DFT results

* adsorbed Ru cluster of size n = 3 on Cu(100), most stable structure located, not reacted with the substrate: r2SCAN+rVV10 (remark: this method missed its lab check) binding energy per atom against isolated adatoms (positive if bound) 0.84 eV, energy to detach one atom as an isolated adatom 1.20 eV, energy per atom relative to the bulk metal 1.98 eV, binding energy per atom against free atoms (positive if bound) 4.69 eV
* In3 cluster on freestanding monolayer MoS2 with one in 16 top S atoms missing, most stable structure located, not reacted with the substrate: GGA-PBEsol (remark: the same calculation in r2SCAN+rVV10 missed its lab check; each separated part has a vacancy of its own; a much lower form may have been missed; the flat form isn't level) binding energy per atom against isolated adatoms (positive if bound) -0.14 eV, energy to detach one atom as an isolated adatom -0.18 eV
* Co5 cluster adsorbed on the bare TiN(111) surface with Ti termination, most stable structure located, not reacted with the substrate: RPBE (remark: the same calculation in r2SCAN+rVV10 missed its lab check; the slab's magnetism may be an artefact) binding energy per atom against isolated adatoms (positive if bound) 0.21 eV, energy to detach one atom as an isolated adatom 0.47 eV, energy per atom relative to the bulk metal 0.19 eV, binding energy per atom against free atoms (positive if bound) 4.17 eV, energy to split into adsorbed clusters of 3 and 2 atoms 0.64 eV
* Rh_5 on clean TiC(100), most stable structure located, not reacted with the substrate: GGA-PBEsol (remark: the same calculation in r2SCAN+rVV10 missed its lab check; a larger cell may hold a lower, longer shape; rests on an intact structure that is metastable against reacting with the surface) binding energy per atom against isolated adatoms (positive if bound) 0.65 eV, energy to detach one atom as an isolated adatom 0.85 eV, energy per atom relative to the bulk metal 0.96 eV, binding energy per atom against free atoms (positive if bound) 5.72 eV, energy to split into adsorbed clusters of 3 and 2 atoms 1.01 eV
* monolayer WSe2 with an adsorbed Ni_2 cluster, most stable structure located, not reacted with the substrate: GGA-PBEsol (remark: the same calculation in r2SCAN+rVV10 missed its lab check; an atom lies within the surface; the flat form isn't level) binding energy per atom against isolated adatoms (positive if bound) -0.03 eV, energy to detach one atom as an isolated adatom -0.07 eV, energy per atom relative to the bulk metal 2.10 eV, binding energy per atom against free atoms (positive if bound) 3.35 eV
* a 5-atom Al cluster on graphene, lowest form found, unreacted with the surface: GGA-PBEsol (remark: the same calculation in r2SCAN+rVV10 missed its lab check; a larger cell may hold a lower, longer shape) binding energy per atom against isolated adatoms (positive if bound) 0.80 eV, energy to detach one atom as an isolated adatom 1.91 eV, energy per atom relative to the bulk metal 1.74 eV, binding energy per atom against free atoms (positive if bound) 2.06 eV, energy to split into adsorbed clusters of 3 and 2 atoms 2.95 eV
* cluster of 3 Au atoms on Si(111) terminated by a single H on each top Si atom, putative global minimum, including any reaction with the surface: r2SCAN+rVV10 (remark: this method missed its lab check; it reacts with the surface, and a lower structure may well be missing) binding energy per atom against isolated adatoms (positive if bound) 1.45 eV, energy per atom relative to the bulk metal 1.20 eV, binding energy per atom against free atoms (positive if bound) 2.62 eV
* a 5-atom Pt cluster on bare β-Si3N4(0001), lowest form found, unreacted with the surface: GGA-PBEsol (remark: the same calculation in r2SCAN+rVV10 missed its lab check; the surface is metastable, as it has a lower form) binding energy per atom against isolated adatoms (positive if bound) -0.12 eV, energy to detach one atom as an isolated adatom -0.30 eV, energy per atom relative to the bulk metal 0.45 eV, energy to split into adsorbed clusters of 3 and 2 atoms -0.95 eV
* a 6-atom Ni cluster on Ru(0001), lowest form found, unreacted with the surface: RPBE (remark: the same calculation in r2SCAN+rVV10 missed its lab check) binding energy per atom against isolated adatoms (positive if bound) 0.33 eV, energy to detach one atom as an isolated adatom 0.57 eV, energy per atom relative to the bulk metal 0.20 eV, binding energy per atom against free atoms (positive if bound) 3.93 eV, energy to split into adsorbed clusters of 4 and 2 atoms 0.94 eV, energy to split into adsorbed clusters of 3 and 3 atoms 0.78 eV
* a 5-atom Co cluster on Mo(110), lowest form found, unreacted with the surface: r2SCAN+rVV10 (remark: this method missed its lab check; its magnetic state differs between methods) binding energy per atom against isolated adatoms (positive if bound) 0.30 eV, energy to detach one atom as an isolated adatom 0.39 eV, binding energy per atom against free atoms (positive if bound) 4.53 eV, energy to split into adsorbed clusters of 3 and 2 atoms 0.66 eV
* Mo6 cluster adsorbed on the bare WC(0001) surface with W termination, most stable structure located, not reacted with the substrate: RPBE (remark: the same calculation in r2SCAN+rVV10 missed its lab check; a larger cell may hold a lower, longer shape) binding energy per atom against isolated adatoms (positive if bound) 0.45 eV, energy to detach one atom as an isolated adatom 0.64 eV, energy per atom relative to the bulk metal 0.83 eV, binding energy per atom against free atoms (positive if bound) 4.82 eV, energy to split into adsorbed clusters of 4 and 2 atoms 0.69 eV, energy to split into adsorbed clusters of 3 and 3 atoms 1.17 eV
* In_2 cluster on the clean α-Al2O3(0001) surface, most stable structure located, not reacted with the substrate: rev-vdW-DF2 (remark: the same calculation in r2SCAN+rVV10 missed its lab check) binding energy per atom against isolated adatoms (positive if bound) 0.35 eV, energy to detach one atom as an isolated adatom 0.71 eV, binding energy per atom against free atoms (positive if bound) 1.94 eV
* a 2-atom Pt cluster on bare cubic TaN(100), distorted, lowest form found, unreacted with the surface: RPBE (remark: the same calculation in r2SCAN+rVV10 missed its lab check; rests on an intact structure that is metastable against reacting with the surface; a soft, vacancy-free slab, unlike the real crystal) binding energy per atom against isolated adatoms (positive if bound) 0.15 eV, energy to detach one atom as an isolated adatom 0.31 eV, energy per atom relative to the bulk metal 0.47 eV, binding energy per atom against free atoms (positive if bound) 4.36 eV
* Ru_6 cluster on the clean α-MoO3(010) surface, most stable structure located, not reacted with the substrate: r2SCAN+rVV10 (remark: this method missed its lab check) binding energy per atom against isolated adatoms (positive if bound) 0.76 eV, energy per atom relative to the bulk metal 2.12 eV, binding energy per atom against free atoms (positive if bound) 4.55 eV, energy to split into adsorbed clusters of 4 and 2 atoms 0.42 eV, energy to split into adsorbed clusters of 3 and 3 atoms 0.49 eV
* cluster of 3 Ti atoms on the clean β-Mo2N(001) surface, most stable structure located, not reacted with the substrate: GGA-PBEsol (remark: the same calculation in r2SCAN+rVV10 missed its lab check) binding energy per atom against isolated adatoms (positive if bound) 0.36 eV, energy per atom relative to the bulk metal 0.33 eV, binding energy per atom against free atoms (positive if bound) 5.50 eV
* adsorbed Cu cluster of size n = 6 on Ir(111), most stable structure located, not reacted with the substrate: GGA-PBEsol (remark: the same calculation in r2SCAN+rVV10 missed its lab check) binding energy per atom against isolated adatoms (positive if bound) 0.30 eV, energy to detach one atom as an isolated adatom 0.44 eV, energy per atom relative to the bulk metal 0.19 eV, binding energy per atom against free atoms (positive if bound) 3.89 eV, energy to split into adsorbed clusters of 4 and 2 atoms 0.73 eV, energy to split into adsorbed clusters of 3 and 3 atoms 0.63 eV
* 5-atom W nucleus on low-cristobalite SiO2(101) covered with 4.9 NH2 per nm², most stable structure located, not reacted with the substrate: GGA-PBEsol (remark: the same calculation in r2SCAN+rVV10 missed its lab check; may include a change of the surface itself; rests on an intact structure that is metastable against reacting with the surface; the surface is metastable, as it has a lower form) binding energy per atom against isolated adatoms (positive if bound) 4.18 eV, energy to detach one atom as an isolated adatom 5.45 eV, energy per atom relative to the bulk metal 3.70 eV, binding energy per atom against free atoms (positive if bound) 5.45 eV, energy to split into adsorbed clusters of 3 and 2 atoms 6.13 eV
* adsorbed Ti cluster of size n = 2 on Al(111), most stable structure located, not reacted with the substrate: r2SCAN+rVV10 (remark: this method missed its lab check) binding energy per atom against isolated adatoms (positive if bound) 0.45 eV, energy to detach one atom as an isolated adatom 0.89 eV, energy per atom relative to the bulk metal 1.48 eV, binding energy per atom against free atoms (positive if bound) 3.40 eV
* W_5 on clean MgO(100), most stable structure located, not reacted with the substrate: r2SCAN+rVV10 (remark: this method missed its lab check) binding energy per atom against isolated adatoms (positive if bound) 3.34 eV, energy to detach one atom as an isolated adatom 4.82 eV, energy per atom relative to the bulk metal 3.64 eV, binding energy per atom against free atoms (positive if bound) 4.72 eV, energy to split into adsorbed clusters of 3 and 2 atoms 5.74 eV
* a 4-atom Mn cluster on bare monoclinic HfO2(-111), lowest form found, unreacted with the surface: r2SCAN+rVV10 (remark: this method missed its lab check; rests on an intact structure that is metastable against reacting with the surface) binding energy per atom against isolated adatoms (positive if bound) 0.57 eV, energy to detach one atom as an isolated adatom 1.03 eV
* a 6-atom Bi cluster on Ti(0001), lowest form found, unreacted with the surface: GGA-PBEsol (remark: the same calculation in r2SCAN+rVV10 missed its lab check; a larger cell may hold a lower, longer shape; the program warned about an electronic state; the slab's magnetism may be an artefact) binding energy per atom against isolated adatoms (positive if bound) 0.02 eV, energy to detach one atom as an isolated adatom -0.09 eV, binding energy per atom against free atoms (positive if bound) 4.50 eV, energy to split into adsorbed clusters of 4 and 2 atoms -0.17 eV, energy to split into adsorbed clusters of 3 and 3 atoms -0.35 eV
* cluster of 4 W atoms on adsorbate-free tetragonal W2N(001) isostructural with β-Mo2N, most stable structure located, not reacted with the substrate: RPBE (remark: the same calculation in r2SCAN+rVV10 missed its lab check; rests on an intact structure that is metastable against reacting with the surface; the surface is metastable, as it has a lower form) binding energy per atom against isolated adatoms (positive if bound) 0.74 eV, energy to detach one atom as an isolated adatom 1.23 eV, energy per atom relative to the bulk metal 1.75 eV, binding energy per atom against free atoms (positive if bound) 5.90 eV, energy to split into adsorbed clusters of 2 and 2 atoms 2.24 eV
* a 6-atom Sb cluster on monolayer WS2, lowest form found, unreacted with the surface: r2SCAN+rVV10 (remark: this method missed its lab check) binding energy per atom against isolated adatoms (positive if bound) 2.12 eV, energy to detach one atom as an isolated adatom 2.58 eV, binding energy per atom against free atoms (positive if bound) 2.36 eV, energy to split into adsorbed clusters of 4 and 2 atoms 1.35 eV, energy to split into adsorbed clusters of 3 and 3 atoms 2.59 eV
* a 2-atom Co cluster on bare GaAs(110), lowest form found, including any reaction with the surface: GGA-PBEsol (remark: the same calculation in r2SCAN+rVV10 missed its lab check; an atom lies within the surface; it reacts with the surface, and a lower structure may well be missing) binding energy per atom against isolated adatoms (positive if bound) 0.42 eV, energy per atom relative to the bulk metal 1.34 eV, binding energy per atom against free atoms (positive if bound) 4.48 eV